Within r2SCAN meta-GGA, rhombohedral Cl18K2LaNb6 (R-3) is found to have a number of 3p electrons per potassium atom in filled states of 6.0, an occupied K 3p band center relative to the valence band maximum of -15.20 eV, a number of 5d electrons per lanthanum atom in filled states of 1.5, a number of 4f electrons per lanthanum atom in filled states of 0.2, an occupied La 4f band center relative to the valence band maximum of -4.23 eV and a number of 4d electrons per niobium atom in filled states of 3.7.
Within r2SCAN meta-GGA, wurtzite AlN (P63mc) is found to have a number of 3p electrons per aluminum atom in filled states of 0.8, an occupied Al 3p band center relative to the valence band maximum of -3.00 eV, a number of 2p electrons per nitrogen atom in filled states of 4.6 and an occupied N 2p band center relative to the valence band maximum of -2.31 eV.
orthorhombic Mg2PtY (Cmcm) was studied in r2SCAN meta-GGA, where its number of 4d electrons per yttrium atom in filled states equals 2.4, its occupied Y 4d band centre relative to E_F equals -2.09 eV, its number of 5d electrons per platinum atom in filled states equals 9.3 and its occupied Pt 5d band centre relative to E_F equals -3.57 eV.
Within r2SCAN meta-GGA, monoclinic AuSi2Y (P21/m) is found to have a number of 4d electrons per yttrium atom in filled states of 2.2, an occupied Y 4d band centre relative to E_F of -2.93 eV, a number of 5d electrons per gold atom in filled states of 9.5, an occupied Au 5d band centre relative to E_F of -6.30 eV, a number of 3p electrons per silicon atom in filled states of 3.0 and an occupied Si 3p band centre relative to E_F of -4.31 eV.
rhombohedral ErNaSe2 (R-3m) was studied in r2SCAN meta-GGA, where its number of 5d electrons per erbium atom in filled states equals 1.8, its number of 4p electrons per selenium atom in filled states equals 4.9 and its occupied Se 4p band center relative to the valence band maximum equals -1.74 eV.
Within r2SCAN meta-GGA, rhombohedral La3O6Sn (R-3) is found to have a number of 5p electrons per tin atom in filled states of 0.9, an occupied Sn 5p band center relative to the valence band maximum of -4.12 eV, a number of 2p electrons per oxygen atom in filled states of 4.8 and an occupied O 2p band center relative to the valence band maximum of -2.79 eV.
Within r2SCAN+rVV10, tetragonal Br4CdHg (P-4m2) is found to have a number of 5d electrons per mercury atom in filled states of 10, an occupied Hg 5d band center relative to the valence band maximum of -5.59 eV, a number of 4d electrons per cadmium atom in filled states of 10, an occupied Cd 4d band center relative to the valence band maximum of -7.31 eV, a number of 4p electrons per bromine atom in filled states of 5.6 and an occupied Br 4p band center relative to the valence band maximum of -1.53 eV.
cubic Cu6SnY12 (Im-3) was studied in r2SCAN meta-GGA, where its number of 4d electrons per yttrium atom in filled states equals 2.1, its occupied Y 4d band centre relative to E_F equals -1.60 eV, its number of 3d electrons per copper atom in filled states equals 9.7, its occupied Cu 3d band centre relative to E_F equals -3.61 eV, its number of 5s electrons per tin atom in filled states equals 1.4 and its occupied Sn 5s band centre relative to E_F equals -7.75 eV.
Within r2SCAN meta-GGA, NiPdCuSn (I-4m2) is found to have a number of 3d electrons per nickel atom in filled states of 9.0, an occupied Ni 3d band centre relative to E_F of -1.69 eV, a number of 4d electrons per palladium atom in filled states of 9.4, an occupied Pd 4d band centre relative to E_F of -3.81 eV, a number of 3d electrons per copper atom in filled states of 9.8 and an occupied Cu 3d band centre relative to E_F of -3.07 eV.
orthorhombic CaLa3O8V (Cmcm) was studied in r2SCAN meta-GGA, where its number of 5d electrons per lanthanum atom in filled states equals 1.2, its occupied La 5d band center relative to the valence band maximum equals -1.90 eV, its number of 4f electrons per lanthanum atom in filled states equals 0.2, its occupied La 4f band center relative to the valence band maximum equals -1.03 eV, its number of 3d electrons per vanadium atom in filled states equals 3.0 and its occupied V 3d band center relative to the valence band maximum equals -3.98 eV.
tetragonal Pd6ThY (P4/mmm) was studied in r2SCAN meta-GGA, where its number of 4d electrons per palladium atom in filled states equals 9.3 and its occupied Pd 4d band centre relative to E_F equals -3.11 eV.
monoclinic CuO8S2Zn (P21/c) was studied in r2SCAN+U, where its number of 2p electrons per oxygen atom in filled states equals 5.0 and its occupied O 2p band center relative to the valence band maximum equals -3.30 eV.